First-principles data

BI3 adsorbed on the Mo(110) surface
functional: rev-vdW-DF2
remark: this method missed its lab check on binding energies; some starts fell apart, so it may be short-lived
harmonic Gibbs free energy of adsorption at 10 Pa and 200 °C: -0.24 eV
harmonic Gibbs free energy of adsorption at 10 Pa and 300 °C: 0.02 eV
harmonic Gibbs free energy of adsorption at 10 Pa and 400 °C: 0.27 eV

CH2CO adsorbed on the Ru(10-11) surface
functional: optB88-vdW//rev-vdW-DF2
remark: the same calculation in rev-vdW-DF2 missed its lab check on binding energies
harmonic Gibbs free energy of adsorption at 10 Pa and 200 °C: -1.10 eV
harmonic Gibbs free energy of adsorption at 10 Pa and 300 °C: -0.82 eV
harmonic Gibbs free energy of adsorption at 10 Pa and 400 °C: -0.54 eV